Q: What does B3LYP-D4/C-PCM give for the second transition state in the aqueous cleavage of the Si-O bond of Si(OSiH3)F2-OSiH3 (a cluster model of SiO2) by acid hydrolysis with H3O⁺ (4 further explicit waters, etchant at 1 mol/L, associative path; at this point: 2 H transfers)?
A: The Si–O distance to the leaving group is 1.812 Å and the imag. freq. (abs. value) is 428 cm⁻¹.

Task: estimate the B3LYP-D4/C-PCM result for the second transition state in the aqueous cleavage of the Si-O bond of Si(CH3)(OH)2-OSi(OH)3 (a cluster model of a low-k organosilicate) by HO2⁻ (keeping its O-O bond) (3 further explicit waters, etchant at 1 mol/L, associative path; at this point: Si-O breaks and H transfer).
Answer: Si–O distance to the leaving group 2.316 Å and imag. freq. (abs. value) 157 cm⁻¹

Q: What does B3LYP-D4/C-PCM give for the fifth transition state in the aqueous cleavage of the Si-O bond of SiF3-OHf(OH)3 (a cluster model of a silicate of Hf) by water (helped by H3PO4) (3 further explicit waters, etchant at 1 mol/L, associative path; at this point: Si-O breaks)?
A: The Si–O distance to the leaving group is 2.499 Å and the imag. freq. (abs. value) is 92 cm⁻¹.

Task: estimate the B3LYP-D4/C-PCM result for the intermediate in the aqueous cleavage of the Si-O bond of SiH(GeH3)2-OH (a cluster model of SiGe) by OH⁻ (3 further explicit waters, etchant at 1 mol/L, associative path; at this point: adduct).
Answer: Si–O distance to the leaving group 1.736 Å

Task: estimate the B3LYP-D4/C-PCM result for the first transition state in the aqueous cleavage of the Si-O bond of Si(OH)3-OGe(OH)3 (a cluster model of SiGe's oxide) by HF with HCl (3 further explicit waters, etchant at 1 mol/L, its parts already together, associative path; at this point: Si-F forms).
Answer: Si–O distance to the leaving group 1.646 Å, imag. freq. (abs. value) 190 cm⁻¹, Si···F distance for the bond being formed 2.208 Å and angle between the forming bond and the leaving-group bond 82 degrees

Q: What does B3LYP-D4/C-PCM give for the second transition state of attack by aqueous H3PO4 with H3O⁺ on the SiO2 model cluster Si(OSiH3)(OH)2-OH (Si–O cleavage pathway) (3 further explicit waters, etchant at 1 mol/L, its parts already together, associative path; at this point: Si-O breaks)?
A: The Si–O distance to the leaving group is 2.323 Å and the imag. freq. (abs. value) is 85 cm⁻¹.

Task: estimate the B3LYP-D4/C-PCM result for the second intermediate in the aqueous cleavage of the Si-O bond of Si(OSiH3)3-OH (a cluster model of SiO2) by water (helped by F⁻) (3 further explicit waters, etchant at 1 mol/L, associative path; at this point: adduct).
Answer: Si–O distance to the leaving group 2.019 Å